1. InRh2Te3 (P-3m1): DFT (r2SCAN) imaginary part of the dielectric constant due to interband transitions at 0.5 eV 60, imaginary part of the dielectric constant due to interband transitions at 0.75 eV 47, imaginary part of the dielectric constant due to interband transitions at 1 eV 32, imaginary part of the dielectric constant due to interband transitions at 1.25 eV 21, imaginary part of the dielectric constant due to interband transitions at 1.5 eV 21, imaginary part of the dielectric constant due to interband transitions at 2 eV 18
2. TlAgPdF6 (P42nm): DFT (r2SCAN) shortest Pd–F distance 1.93 angstrom, shortest Ag–F distance 2.42 angstrom, shortest Tl–F distance 2.56 angstrom
3. Hf4InGe7 (I-4m2): DFT (r2SCAN) L* value 80, CIE 1976 a* coordinate 0.00, CIE 1976 b* coordinate 1, C* 1
4. In2SeS2 (P-3m1): hybrid DFT (HSE06) computed smallest direct band-gap energy E_g,dir 1.48 eV, computed E_g (with SOC) 1.04 eV